Calculated properties

* CoLaSi [P4/nmm], neutral interstitial hydrogen, 24 atoms/cell: DFT-r2SCAN average DOS within approximately ±0.4 eV of the Fermi level 0.541 states/eV per atom, spin polarisation near the Fermi level 23.86 %, max. atomic spin moment ms 0.585 Bohr magnetons
* Co2FeSi6 [P-3m1]: PET-OMat-S (machine-learned potential) enthalpy of formation -0.38 eV atom⁻¹
* B1 AlAs, (0 0 1) slab, film 15.8 angstroms in thickness: MS2 average DOS within approximately ±0.2 eV of the Fermi level 0.397 states/eV per atom
* Zr3CN2 [P-3m1], (10-10) slab, film 11.3 angstroms in thickness: optB88-vdW WF 3.79 eV